DFT results

Task: estimate the MVS result for a 2D sheet of hafnium titanium tin sulfide Hf2TiSnS8 (C2/m, no. 12) (1 layer).
Answer: computed band gap 1.1 eV

Task: estimate the PBEsol result for Mg substituting for V in Sr3V2O8 (R-3m) (1 in 4).
Answer: net μ_spin per cell 3 μB and largest single-site spin moment (m_max) 0.701 μB

Task: estimate the HSE12s result for Mo substituting for W (3-fold site) in Nb2WAlC2 (P3m1) (1 in 8) (remark: doubtful: the cells may differ in a second way, such as a distortion that only some of them made, so their differences needn't come from the stated change).
Answer: density of states N(E) averaged over approximately EF ± 0.4 eV 0.340 states/eV per atom

Task: estimate the r²SCAN result for Lu replacing Ca (Lu_Ca) in calcium tungstate (C2/c, no. 15) (1 in 4).
Answer: net μ_spin per cell 0.998 μB

Task: estimate the PBEsol+SOC result for MgZn2WO6 (R3).
Answer: computed largest energy gap near the Fermi level 2.477 eV and computed gap between the highest occupied and lowest unoccupied levels 2.477 eV

Task: estimate the HSE06 result for the (110) face of Zn2OSe (I-42d, no. 122) (3.6 Å film).
Answer: computed minimum direct band gap 3.777 eV

Task: estimate the PBEsol+DMFT result for the (110) surface of TiMnAl2 (P4/mmm) (3.9 Å film).
Answer: max. long-lived d moment (PM state) 3.513 μB and max. d-shell μ_inst 3.646 μB

Q: What does PBEsol+DMFT give for the (110) face of manganese cobalt boride MnCo3B2 (Fmm2, no. 42) (3.6 Å film)?
A: The max. long-lived d moment (PM state) is 3.652 μB and the max. d-shell μ_inst is 3.791 μB.

Task: estimate the BEEF-vdW result for V2WPd12 intermetallic (I4/m, no. 87).
Answer: ΔHf -0.1 eV/atom

Q: What does LDA give for PdBiSe (P213)?
A: The density of states N(E) averaged over approximately EF ± 0.4 eV is 0.421 states/eV per atom.

Q: What does PBEsol+D3 give for a 2D sheet of InSbSe (Pm, no. 6) (1 layer)?
A: The computed band gap is 1.4 eV.

Task: estimate the LDA result for a neutral Pd-on-Ge antisite defect (Pd_Ge) (4-fold site) in barium palladium gold germanide Ba2Pd4AuGe3 (P-4m2, no. 115) (30-atom cell, from the pure elements) (remark: doubtful: it includes the strain energy of another functional's geometry).
Answer: ΔEf 0.3 eV

Q: What does r2SCAN+rVV10 give for Sb replacing Ti (Sb_Ti) (site 2 of 2) in D024 TiPd3 (1 in 12)?
A: The density of states N(E) averaged over approximately EF ± 0.4 eV is 0.401 states/eV per atom.

Task: estimate the PBEsol result for InAg6Ga intermetallic (P4/mmm, no. 123).
Answer: 589 nm reflectivity 86.29 %, imaginary part of the refractive index at 589 nm 4.321 and index of refraction at 193 nm 0.999

Q: What does PBEsol give for Cd replacing Ni (Cd_Ni) in nickel tantalate (P42/mnm, no. 136) (1 in 4)?
A: The ΔE_sub is -0.7 eV.

Q: What does SCAN give for the (111) face of diamond (carbon) (8.2 Å film, hydrogen-capped)?
A: The VBM depth below vacuum is 3.8 eV.

Q: What does MACE-MPA-0 (machine-learned potential) give for the neutral Au vacancy (V_Au) in lanthanum nickel gold arsenide La2Ni3AuAs4 (P-4m2, no. 115) (40-atom cell, from the pure elements)?
A: The ΔEf is 0.0 eV.

Q: What does PBEsol give for Fe2Ni7 intermetallic (P-31m, no. 162)?
A: The density of states N(E) averaged over approximately EF ± 0.4 eV is 1.111 states/eV per atom, the spin polarization around the Fermi energy is -55.92 % and the largest single-site spin moment (m_max) is 2.634 μB.

Task: estimate the PBEsol result for IrNi4 (I4/m).
Answer: unit-cell edge length a 5.609 Å, c 3.539 Å, mass per unit volume 12.74 g cm⁻³, mean NN distance 2.500 Å and minimum atomic pair distance r_min 2.500 Å

Q: What does HSE06 give for the (100) face of CsRbH2Cl4 (I422, no. 97) (3.6 Å film)?
A: The EA is 1.4 eV.

Task: estimate the r²SCAN result for the tantalum niobium silicide TaNb4Si3 (I4/mcm, no. 140).
Answer: ΔHf -0.7 eV/atom

Task: estimate the optB88-vdW result for the (10-10) face of calcium rhodium gallium germanide Ca3RhGa3Ge2 (P-62m, no. 189) (17.8 Å film).
Answer: WF 2.6 eV

Task: estimate the HSE06 result for Ga substituting for Fe (15-fold site) in Fe5Si3 (P63/mcm) (1 in 20) (remark: doubtful).
Answer: net μ_spin per cell 40.66 μB

Q: What does LDA give for a neutral Ni-on-Mo antisite defect (Ni_Mo) (6-fold site) in molybdenum nickel silicide Mo9NiSi6 (C2, no. 5) (32-atom cell, from the pure elements) (remark: doubtful: it includes the strain energy of another functional's geometry)?
A: The ΔEf is -0.6 eV.

Q: What does PBEsol give for a neutral Mg-on-Y antisite in Mg9LaY2 (C2/m) (36-atom cell)?
A: The density of states N(E) averaged over approximately EF ± 0.4 eV is 0.806 states/eV per atom.

Q: What does PBEsol give for a (010) slab of La3Bi7 intermetallic (about 13 Å thick, with As for the outermost Bi)?
A: The density of states N(E) averaged over approximately EF ± 0.2 eV is 0.531 states/eV per atom.

Q: What does BEEF-vdW give for Ge replacing Al (Ge_Al) (2-fold site) in RhAl3 intermetallic (P42/mnm, no. 136) (1 in 24)?
A: The density of states N(E) averaged over approximately EF ± 0.4 eV is 0.234 states/eV per atom.

Q: What does r²SCAN give for the zirconium iridium bismuth antimonide Zr6IrBiSb (P-6, no. 174)?
A: The mean atomic volume is 22 A^3/atom.

Task: estimate the r²SCAN result for Ge replacing C (Ge_C) (site 1 of 4) in SnSi7C8 (C2, no. 5) (1 in 24).
Answer: unit-cell edge length a 10.02 Å, b 4.493 Å, c 8.975 Å, average bond length at the dopant site (4 nearest neighbors) 2.202 Å and lattice volume change on a per-atom basis 3.320 %

Q: What does HSE06 give for the (110) face of Ta6Ru5Rh intermetallic (C2/m, no. 12) (8.1 Å film)?
A: The WF is 4.2 eV.

Task: estimate the HSE06 result for LiBa4B3N6 (Im-3m).
Answer: mean atomic volume 17 A^3/atom

Task: estimate the r²SCAN result for the (010) face of Ca2N2S (C2/c, no. 15) (7.7 Å film).
Answer: WF 2.9 eV